Calculated properties

With PET-OMat-S (machine-learned potential), we obtain for VRh (P2/m) (+1% biaxial strain in the (001) plane) an E<sub>strained</sub> − E<sub>unstrained</sub> of 3.202 meV atom⁻¹ and an average in-plane normal stress (+ tensile, − compressive) of 3.669 GPa. Calculations on Pb2CdS3 (Immm) (+4.5% biaxial strain in the (001) plane, other dimensions held) with r²SCAN yield an E<sub>strained</sub> − E<sub>unstrained</sub> of 39.97 meV atom⁻¹ and an average in-plane normal stress (+ tensile, − compressive) of 5.250 GPa. With r²SCAN, we obtain for ordered Ba<sub>0.5</sub>Ca<sub>0.5</sub>S (R-3m) (+1.6% biaxial strain parallel to (0001)) an E<sub>strained</sub> − E<sub>unstrained</sub> of 3.862 meV atom⁻¹ and an average in-plane normal stress (+ tensile, − compressive) of 1.364 GPa. With rVV10, we obtain for GeSe<sub>2</sub> (I-42d) (ε<sub>biax</sub> = +3% in the (110) plane, all other strains zero) (remark: doubtful: it relaxed to a cell whose proportions differ from the given one's by over 8%) an E<sub>strained</sub> − E<sub>unstrained</sub> of 8.974 meV atom⁻¹ and an average in-plane normal stress (+ tensile, − compressive) of 1.650 GPa. With r2SCAN+D3(BJ)-ATM, we obtain for TiSi3C4 (Pmm2) (-0.5% biaxial strain in the (001) plane) an E<sub>strained</sub> − E<sub>unstrained</sub> of 0.620 meV atom⁻¹ and an average in-plane normal stress (+ tensile, − compressive) of -1.821 GPa. Calculations on BaCaSr4In2O2 (I4/mmm) (+1.12% shear strain between [001] and [100]) with MACE-MPA-0 (machine-learned potential) yield an E<sub>strained</sub> − E<sub>unstrained</sub> of 0.370 meV atom⁻¹ and a shear stress σ<sub>s</sub> of 0.369 GPa. Calculations on ordered Hf<sub>0.5</sub>Ti<sub>0.5</sub>O<sub>2</sub> (I4<sub>1</sub>md) (uniaxial [001] strain of +3.6%) with rev-vdW-DF2 yield an E<sub>strained</sub> − E<sub>unstrained</sub> of 16.42 meV atom⁻¹ and an axial stress under uniaxial loading (tensile positive) of 12.54 GPa. With MEAM (force field), we obtain for Ti<sub>3</sub>Pt<sub>4</sub> (I4/mmm) (under uniaxial strain of +1.6% in the [100] direction, other dimensions fixed) an E<sub>strained</sub> − E<sub>unstrained</sub> of 2.720 meV atom⁻¹ and an axial stress under uniaxial loading (tensile positive) of 3.407 GPa. With SevenNet-0+D3(BJ) (machine-learned potential), we obtain for HfSn<sub>3</sub>S<sub>3</sub>Se<sub>5</sub> (P3m1) (uniaxial [11-20] strain of +0.5%) an E<sub>strained</sub> − E<sub>unstrained</sub> of 0.144 meV atom⁻¹ and an axial stress under uniaxial loading (tensile positive) of 0.382 GPa. Calculations on Zn2SSe (I-42d) (-0.5% biaxial strain in the (110) plane) with GGA-PBEsol yield an E<sub>strained</sub> − E<sub>unstrained</sub> of 0.430 meV atom⁻¹ and an average in-plane normal stress (+ tensile, − compressive) of -0.666 GPa. With GGA-PBEsol, we obtain for ZnTe (P6<sub>4</sub>22) (ε<sub>biax</sub> = +2.4% in the (11-20) plane, all other strains zero) an E<sub>strained</sub> − E<sub>unstrained</sub> of 10.78 meV atom⁻¹ and an average in-plane normal stress (+ tensile, − compressive) of 2.868 GPa. With r²SCAN, we obtain for ordered Sc<sub>0.75</sub>Al<sub>0.25</sub>N (Cmmm) (ε<sub>biax</sub> = -1.5% in the (001) plane, all other strains zero) an E<sub>strained</sub> − E<sub>unstrained</sub> of 9.077 meV atom⁻¹ and an average in-plane normal stress (+ tensile, − compressive) of -8.877 GPa. With PET-OMat-S (machine-learned potential), we obtain for AgNi3N (Pm-3m) (+3% biaxial strain parallel to (001)) an E<sub>strained</sub> − E<sub>unstrained</sub> of 16.88 meV atom⁻¹ and an average in-plane normal stress (+ tensile, − compressive) of 7.668 GPa. Calculations on Ca3Al2As4 (C2/c) (+2.4% biaxial strain in the (010) plane, other dimensions held) with r²SCAN yield an E<sub>strained</sub> − E<sub>unstrained</sub> of 10.03 meV atom⁻¹ and an average in-plane normal stress (+ tensile, − compressive) of 2.539 GPa. Calculations on Au2N2C2SO (Pm) (+1% biaxial strain in the (001) plane) with PET-OMat-S+D3(BJ) (machine-learned potential) yield an E<sub>strained</sub> − E<sub>unstrained</sub> of 0.214 meV atom⁻¹ and an average in-plane normal stress (+ tensile, − compressive) of 0.192 GPa. With r²SCAN, we obtain for CaMgTe<sub>2</sub> (R-3m) (-1.2% biaxial strain parallel to (0001)) an E<sub>strained</sub> − E<sub>unstrained</sub> of 2.401 meV atom⁻¹ and an average in-plane normal stress (+ tensile, − compressive) of -1.092 GPa. With r²SCAN, we obtain for CuAl2-type AgIn<sub>2</sub> (-2% biaxial strain parallel to (001)) (remark: doubtful: the k-mesh, or the interpolation on it, may be too coarse) an E<sub>strained</sub> − E<sub>unstrained</sub> of 6.141 meV atom⁻¹. Calculations on ZrRu2Si (Fm-3m) (-3% uniaxial strain along [001], other dimensions held) with vdW-DF-cx yield an E<sub>strained</sub> − E<sub>unstrained</sub> of 18.75 meV atom⁻¹ and an axial stress under uniaxial loading (tensile positive) of -14.09 GPa. Calculations on Si4C3Ge (I-42m) (+1% uniaxial strain along [110]) with PET-OMat-S (machine-learned potential) yield an E<sub>strained</sub> − E<sub>unstrained</sub> of 1.123 meV atom⁻¹ and an axial stress under uniaxial loading (tensile positive) of 2.887 GPa. Calculations on ordered Ga<sub>0.75</sub>Al<sub>0.25</sub>N (I-42m) (-1.2% biaxial strain parallel to (001)) with r²SCAN yield an E<sub>strained</sub> − E<sub>unstrained</sub> of 2.971 meV atom⁻¹ and an average in-plane normal stress (+ tensile, − compressive) of -3.464 GPa. Calculations on Sn3Si6C (Imm2) (+2% biaxial strain in the (001) plane) with PET-OMat-S (machine-learned potential) yield an E<sub>strained</sub> − E<sub>unstrained</sub> of 6.524 meV atom⁻¹ and an average in-plane normal stress (+ tensile, − compressive) of 2.325 GPa. With PET-OMat-S (machine-learned potential), we obtain for Mg2BeHgZn2Te6 (C2) (+2.25% shear strain between [100] and [010]) an E<sub>strained</sub> − E<sub>unstrained</sub> of 1.171 meV atom⁻¹ and a shear stress σ<sub>s</sub> of 0.535 GPa. Calculations on Na<sub>2</sub>TaBiO<sub>6</sub> (R3) (+0.8% biaxial strain parallel to (0001)) with rev-vdW-DF2 yield an E<sub>strained</sub> − E<sub>unstrained</sub> of 0.931 meV atom⁻¹ and an average in-plane normal stress (+ tensile, − compressive) of 1.523 GPa. Calculations on Mn<sub>3</sub>Ga<sub>2</sub>Al (Cmmm) (strained +3% in shear between [010] and [001]) with PET-OMat-S (machine-learned potential) yield an E<sub>strained</sub> − E<sub>unstrained</sub> of 3.479 meV atom⁻¹ and a shear stress σ<sub>s</sub> of 2.823 GPa.